Task: estimate the r2SCAN+rVV10 and r2SCAN result for Ba$_2$SnSe$_2$S$_2$ (#11).
Answer: centre of the most intense infrared absorption band 182 cm-1, band strength A of the most intense IR absorption 229 km/mol, infrared intensity sum 1531 km/mol and highest longitudinal-optic (LO) polar mode frequency 377 cm-1

Task: estimate the r2SCAN+rVV10 result for alpha-SnS.
Answer: one-dimensional r.m.s. amplitude of vibration of tin atoms at 298 K 0.122 Å and one-dimensional r.m.s. amplitude of vibration of sulfur atoms at 298 K 0.116 Å

Task: estimate the HSE06 + spin-orbit coupling result for mobile electrons in Cu$_2$InAlSe$_2$S$_2$ (#1).
Answer: peak thermoelectric power factor per relaxation time at room temperature 1.7 ×10¹⁰ W/(m K² s), peak thermoelectric power factor per relaxation time at 600 K 4.5 ×10¹⁰ W/(m K² s) and peak thermoelectric power factor per relaxation time at 900 K 8.1 ×10¹⁰ W/(m K² s)

Task: estimate the r²SCAN result for La$_2$WO$_6$ (lanthanum tungsten oxide) (#19) (at 600 kelvin).
Answer: lattice thermal conductivity along the a axis 1.5 W/(m K), κ$_L$,b 1.5 W/(m K) and lattice part of the thermal conductivity along c 1.5 W/(m K)